DFT results

When a pair made of beryllium at a substitutional site and a native carbon interstitial in cubic diamond (C) (charge -1, spin 1/2, about C1 symmetry, nucleus: C with 2 C at 1.25 to 1.34 Å and 1 Be at 1.59 Å, part of the defect and with the most spin) is calculated with hybrid DFT (HSE06) (remark: this charge is never the stable one), the ¹³C isotropic hyperfine parameter a_iso is 146 MHz, the dipolar part of the ¹³C hyperfine interaction, (A∥ − A_iso)/2 is 72.3 MHz, the local spin population from Voronoi analysis is 0.641 electrons, the l = 0 projected spin population in the atom's PAW sphere is 0.033 electrons and the p-projected spin magnetization within the atom's PAW sphere is 0.417 electrons.